Calculated properties

| Crystal | Space group | System | Theory | Remark | Result |
|---|---|---|---|---|---|
| amorphous oxide of Ga and Zn in the atomic ratio 1:2 | - | O atom (bonded to 1 Ga and 2 Zn; to 2 Ga and 1 Zn without the defect; 3.60 Å from the defect) at interstitial H (charge -1; as a hydroxyl; nearest metals Ga at 2.3 Å, Ga at 2.5 Å, Ga at 2.5 Å, Zn at 3.0 Å and Zn at 3.5 Å) | LAK on r2SCAN geometries | such values missed their lab check; a learned potential made the glass; metals trap two of the electrons, and in HSE06 such forms are almost never as stable as charge +1 | quadrupole coupling C_Q of ¹⁷O 3.31 MHz |
| cleavage of adsorbed AlH(CH3)2 to adsorbed Al(CH3)2 plus adsorbed H on Al/Ni-terminated NiAl(110) precovered to 2.4 dmap per nm² | - | 1.64 nm² cell, dmap: 1-dimethylamino-2-propoxide | harmonic transition-state theory on optB88-vdW//rev-vdW-DF2 | the same calculation in rev-vdW-DF2 missed its lab check on clean surfaces' barriers; the layer rearranges into a higher form than its reference, and a lower one may exist; the layer rearranges into a lower form than its reference; the layer has a lower arrangement that the search missed; only an estimate, as no saddle converged | log10 of the backward rate constant in s⁻¹ (300 °C, per site at unit coverages) 12.4 |
| amorphous In-Ga-Zn-O (In:Ga:Zn = 1:4:1) | - | In atom (with a share of the trapped electrons; neighbours O at 2.23, 2.33, 2.41 and 2.53 Å; nearest metal Ga at 3.05 Å; 3.9 Å from the defect) at interstitial H (charge -1; as a hydroxyl; nearest metals Ga at 2.3 Å, Ga at 2.5 Å, Ga at 2.5 Å, Ga at 2.6 Å and Ga at 2.7 Å) | r2SCAN ΔSCF | not checked against measurements; a learned potential made the glass; it may ionize in a larger cell; metals trap two of the electrons, and in HSE06 such forms are almost never as stable as charge +1; without the cell's charged background, about 0.2 eV higher per unit of positive charge | core-level In 3d binding-energy shift (relative to its element's mean in the defect-free film) -0.75 eV |
| (CH3)3CN ligand dissociation Mo((CH3)3CN)2Cl2* → Mo((CH3)3CN)Cl2* + (CH3)3CN* on molybdenum(110) at an H precoverage of 11.4 nm⁻² | - | 1.75 nm² cell | optB88-vdW//rev-vdW-DF2 | the same calculation in rev-vdW-DF2 missed its lab check on clean surfaces' barriers | activation barrier from the adsorbed reactant 0.63 eV; energy of the transition state relative to the gas-phase reactant -3.62 eV; energy of the transition state less that on the clean surface, both relative to the gas 1.46 eV |
| the reaction Ti(N(CH3)2)2Cl2(g) + 6 SiHCl3(g) → TiSi2(s) + 3 SiCl4(g) + 2 CH3NCH2(g) + SiCl2(g) + H2(g) + 6 HCl(g) | - | - | CCSD(T) with measured sublimation enthalpies and rev-vdW-DF2's formation energy of the solid | - | reaction enthalpy at 298 K 8.30 eV |
| AlAs | F-43m | As on Al's site at the Al core of the 30° Shockley partial, Burgers vector 1/6⟨112⟩, line along ⟨110⟩, glide plane (111), core structure: glide set, with its core atoms paired along the line, one defect per 16.1 Å of line | HSE06 on r2SCAN geometries | the same calculation in r2SCAN missed its lab check in Si; includes the potential of a charged line, which depends on the cell | binding energy to the dislocation (positive if they attract, Fermi level 0.86 eV above the valence band) 2.00 eV; binding energy to the dislocation (positive if they attract, Fermi level 1.83 eV above the valence band) 1.34 eV |
| diamond(100)-(2×1) with each dimer atom capped by one H | - | etch step (*C)2(*CH)CH + HF(g) + HF(g) → (*C)2(*CH)CF + HF(g) + H2(g) (HF replacing H, with a second HF as the proton's relay), 1.01 nm² cell | HSE06-D3(BJ)//r2SCAN+rVV10 | not checked against measurements | co-adsorption energy of both molecules before reaction (negative if bound) -0.47 eV; reaction energy (from the separated reactants to the separated products) 0.81 eV; reaction energy (from the separated reactants to the adsorbed products, before desorption) 0.42 eV; desorption energy of both gaseous products 0.39 eV |
| zinc-blende SiGe | F-43m | Ga on Si's site next to interstitial O, an ordered alloy, charge -1, atom: Ge with 1 O at 1.82 Å, 2 Si at 2.36 to 2.37 Å and 1 Ga at 2.39 Å, 1.8 Å from the defect | r2SCAN ΔSCF | such values missed their lab check; one k-point can split like atoms by about 0.3 eV | initial-state part of the Ge 2p shift (relative to the perfect crystal) -0.49 eV; final-state (screening) part of the Ge 2p shift (relative to the perfect crystal) 0.21 eV |